Calculated properties

monoclinic Ti3NbO8 in No. 10, (100) face, half a plane of O termination above half a plane of Ti, half a plane of O and O by r2SCAN+U => tensile surface stress averaged over directions -0.1 N/m